Simulation summary

Crystal	System	Theory	Remark	Initial-state Zn 1s core-level shift (CLS) from the mean Zn binding energy in the defect-free film [eV]	Zn 1s binding energy shift without final-state effects, relative to the same atom in the absence of the defect [eV]
amorphous InGaZnO4 of low density (4.75 g/cm³)	Zn atom (bonded to 5 O; 2.47 Å from the defect) at interstitial H (charge -1; as a hydroxyl; nearest metals Ga at 2.5 Å, Zn at 2.5 Å, Ga at 2.9 Å, Zn at 2.9 Å and Zn at 3.2 Å)	r²SCAN	not checked against measurements; a learned potential made the glass; metals trap two of the electrons, and in HSE06 such forms are almost never as stable as charge +1; includes a lasting rearrangement of the glass; without the cell's charged background, about 0.2 eV higher per unit of positive charge; with the core hole its sign may differ	-0.50	-0.07